Simulation summary

| Crystal | Space group | Case | Method | Remark | Result |
|---|---|---|---|---|---|
| K₂CuNiF₆ | I4/mmm | Zn substitutional on Cu (Zn_Cu), 1 in 4 | DFT-r2SCAN | - | net spin moment of the cell 10.97 μB; largest spin moment on one atom 1.770 μB |
| NiBF5 | C2/c | O substituting for F (site 1 of 3), 1 in 20 | DFT-r2SCAN | not the ground state | net spin moment of the cell 9 μB; largest spin moment on one atom 1.822 μB |
| Sr₂AlO₃H | I4mm | neutral vacant Sr site (Va_Sr) (next to 4 H and 5 O), 35-atom cell | DFT-r2SCAN | - | net spin moment of the cell 2 μB; largest spin moment on one atom 0.216 μB |
| Ga5Al2P4Sb3 | Cm | neutral Ga-on-P antisite (site 1 of 4), 42-atom cell | DFT-PBEsol | doubtful | net spin moment of the cell 0.102 μB; largest spin moment on one atom 0.014 μB |
| L12 AuCu₃ | Pm3̄m | vanadium substitutional on Cu, 1 in 24 | DFT-PBEsol | doubtful | net spin moment of the cell 2.763 μB |
| rhombohedral LaGaO₃ | R3̄c | W substitutional on Ga (W_Ga), 1 in 8 | DFT-r2SCAN | - | net spin moment of the cell 3 μB |
| KAg2VO4 | I-42m | neutral V-on-Ag antisite, 32-atom cell | DFT-PBEsol | doubtful: the moment doesn't fit the electron count, so bands are partly filled on this k-mesh | net spin moment of the cell 3.224 μB; largest spin moment on one atom 1.424 μB |
| Na₂TlSbI₆ | R3 | neutral vacant Na site (Va_Na) (site 1 of 2), 30-atom cell | DFT-r2SCAN | doubtful: the moment doesn't fit the electron count, so bands are partly filled on this k-mesh | net spin moment of the cell 0.556 μB; largest spin moment on one atom 0.100 μB |
| zinc-blende AlN | - | Zr substitutional on Al (Zr_Al), 1 in 27 | r2SCAN+rVV10 | doubtful | net spin moment of the cell 0.333 μB; largest spin moment on one atom 0.027 μB |
| y-Y₂Si₂O₇ | - | Cr substitutional on Si (Cr_Si) (site 2 of 2), 1 in 8 | DFT-r2SCAN | - | net spin moment of the cell 2 μB |
| HfZr2VTe8 | P2/m | neutral Te vacancy (site 1 of 4), 24-atom cell | HSE06+D3(BJ) | - | net spin moment of the cell 4.56 μB; largest spin moment on one atom 2.370 μB |
| InGa2PAs2 | P3m1 | neutral In vacancy (site 1 of 2), 36-atom cell | DFT-r2SCAN | doubtful | net spin moment of the cell 0.255 μB; largest spin moment on one atom 0.056 μB |
| VN | I4₁md | Pb substitutional on vanadium (Pb_V), 1 in 18 | DFT-PBEsol | doubtful: the moment doesn't fit the electron count, so bands are partly filled on this k-mesh | net spin moment of the cell 0.625 μB; largest spin moment on one atom 0.163 μB |
| MnPt₂Se₆ | - | neutral vacant Pt site (Va_Pt) in a sheet, 27-atom cell | DFT-r2SCAN | - | net spin moment of the cell 9 μB; largest spin moment on one atom 3.390 μB |
| Sc2MnS4 | C2/m | Cu substituting for Mn, 1 in 4 | DFT-PBEsol | doubtful: the moment doesn't fit the electron count, so bands are partly filled on this k-mesh | net spin moment of the cell 4.268 μB; largest spin moment on one atom 3.869 μB |
| 4H-SnS₂ | P6₃mc | Zn substitutional on Sn (Zn_Sn), 1 in 8 | r2SCAN+rVV10 | - | net spin moment of the cell 2 μB; largest spin moment on one atom 0.251 μB |
| Mg₃N₂ | Ia3̄ | Br substitutional on N (Br_N) (site 2 of 2), 1 in 16 | DFT-r2SCAN | doubtful: the moment doesn't fit the electron count, so bands are partly filled on this k-mesh | net spin moment of the cell 0.889 μB; largest spin moment on one atom 0.014 μB |
| SnSi₂N₄ | Pm | Cr substitutional on Si (Cr_Si) (site 3 of 4), 1 in 8 | DFT (LDA) | - | net spin moment of the cell 2 μB; largest spin moment on one atom 1.878 μB |
| chalcopyrite CuGaS₂ | - | C substitutional on S (C_S), 1 in 16 | Hartree-Fock | - | net spin moment of the cell 0.000 μB; largest spin moment on one atom 0.660 μB |
| V₂Se₃ | Cm | Mn substitutional on vanadium (Mn_V) (site 2 of 3), 1 in 12 | DFT-r2SCAN | - | net spin moment of the cell 26 μB; largest spin moment on one atom 4.368 μB |
| LiMnAs | P4/nmm | neutral As vacancy, 24-atom cell | LAK | doubtful: a missing or small moment may come from starting with too little spin, or none | net spin moment of the cell 0.001 μB |
| HfGe4SiN8 | R3m | C substituting for N (next to 1 Si), 1 in 32 | vdW-DF2 | - | net spin moment of the cell 0.998 μB; largest spin moment on one atom 0.339 μB |
| BaFe₂B₂O₇ | R32 | S substitutional on O (S_O) (2-fold site), 1 in 28 | DFT-r2SCAN | not the ground state | net spin moment of the cell 40 μB; largest spin moment on one atom 3.869 μB |
| TiPd₂Zn₃ | P4mm | Li substitutional on Zn (Li_Zn) (next to 5 Pd, 1 Ti and 8 Zn), 1 in 12 | DFT-HSE06 | doubtful | net spin moment of the cell 3.784 μB |